Computed values

crystal & space group & system & theory & remark & result \\
\hline
intermetallic Mo3Ru2Ni (11-20) surface & P-6m2, No. 187 & 6.8 Å film & r²SCAN & - & DOS within ~0.2 eV of E_F 0.985 states/eV per atom \\
TiLiSi2O6 (0 0 1) surface & C2/c, No. 15 & 5.0 Å film & HSE & - & net spin moment 0.10 μB per atom \\
tristrontium silicate (Sr3SiO5) & P4/ncc, No. 130 & Ir atom occupying a Sr lattice site (6-fold site), 1 in 12 & HSE & - & lattice parameter a 6.923 Å; unit-cell edge length c 10.86 Å; doped-site bond distance d_avg, averaged over the 6 nearest neighbours 2.384 Å; relative variation of the volume per atom -2.119 % \\
Si7C3Ge4 & P1, No. 1 & Sn atom occupying a Si lattice site (site 6 of 7), 1 in 14 & HSE & - & substitutional energy 0.52 eV \\
Ba3InSe4Cl & I4/mcm & neutral Cl vacancy, 36-atom cell, from the pure elements & r2SCAN+rVV10 & doubtful & E_f 4.71 eV \\
intermetallic Sr2CaAg6 & P6/mmm, No. 191 & - & r²SCAN & - & lattice parameter a 8.224 Å; unit-cell edge length c 3.943 Å; D_calc 6.202 g/cc; ⟨d_NN⟩ 2.941 Å; minimum interatomic distance 2.723 Å \\
intermetallic Mg5RhCu4 & P4/mmm, No. 123 & - & vdW-DF2 & - & DOS within ~0.4 eV of E_F 0.319 states/eV per atom \\
Pd5Au2Te & I4/mmm & (100) surface, 4.1 Å film & r²SCAN & - & electron work function 4.92 eV \\
MgZr & P4/nmm & - & EAM (force field) & - & cell volume per atom 22.2 A^3/atom \\
CdSn4Se5 (cadmium tin selenide) & - & film, in (001) orientation,, about 15 Å thick ({100} on the underlying cubic axes) & HSE & - & electron work function 4.18 eV \\
Pt2PdGe (platinum palladium germanide) & Fmmm, No. 69 & - & DFT-LDA & - & DOS within ~0.4 eV of E_F 0.366 states/eV per atom \\
Pd2NiTe6 (palladium nickel telluride) & P-31m, No. 162 & neutral Pd-site vacancy, 27-atom cell, from the pure elements & HSE & doubtful: it includes the strain energy of another functional's geometry & E_f 1.96 eV \\
ZnGaAlS4 (zinc gallium aluminum sulfide) & I-4, No. 82 & Bi atom occupying a Zn lattice site, 1 in 5 & DFT-LDA & doubtful: it includes the strain energy of another functional's geometry & substitutional energy 3.63 eV \\
Mo2As3 & P21/m & (100) surface, 12.0 Å film & HSE & doubtful: it includes the strain energy of another functional's geometry & specific surface energy 0.92 J m⁻² \\
intermetallic FePd4Co2Pt2 & C2/m, No. 12 & - & MACE-MPA-0 (machine-learned potential) & - & cell volume per atom 14.3 A^3/atom \\
BaPbAl4O8 (barium lead aluminum oxide) & Pm, No. 6 & - & SCAN & doubtful: it includes the strain energy of another functional's geometry & enthalpy of mixing ΔH_mix from the Ama2 end members BaAl2O4 and PbAl2O4 4.266 meV/atom \\
intermetallic Zr2TiRh3 & Immm, No. 71 & neutral Rh self-interstitial, 36-atom cell, from the pure elements & HSE & doubtful: it includes the strain energy of another functional's geometry & E_f 2.50 eV \\
ordered In0.8Al0.2As & Cm, No. 8 & - & DFT-LDA & - & calculated bandgap energy 0.00 eV \\
Ti3WAl2C2 (titanium tungsten aluminum carbide) & P3m1, No. 156 & (11-20)-oriented surface, 6.0 Å film & MACE-MPA-0 (machine-learned potential) & - & specific surface energy 2.46 J m⁻² \\
intermetallic ScW (0 0 1) surface & P4/nmm, No. 129 & 7.5 Å film & SOGGA & doubtful: it includes the strain energy of another functional's geometry & specific surface energy 0.89 J m⁻² \\
MgSc2Ir & - & (110) film, about 9 Å thick (on the ordered crystal's own axes), with Ru for the outermost Ir & HSE & - & electron work function 3.71 eV \\
Nb6InS8 (niobium indium sulfide) & P3, No. 143 & neutral S-site vacancy (site 2 of 4), 30-atom cell & r²SCAN & - & DOS within ~0.4 eV of E_F 0.337 states/eV per atom \\
ScCa2SbO6 & Fm-3m, No. 225 & - & PET-MAD-S 1.6 (machine-learned potential) & - & C11 328.7 GPa; C12 73.61 GPa; C44 -50.45 GPa; Γ-point frequency of the computational cell's topmost phonon branch 868.9 1/cm \\
Na2NiPbO4 (sodium nickel lead oxide) & P2/m, No. 10 & F atom occupying an O lattice site (next to 3 Na, 2 Ni and 1 Pb), 12.5% F & mTASK & - & net spin magnetic moment per cell 5 Bohr magnetons; max. atomic spin moment m_s 1.726 Bohr magnetons \\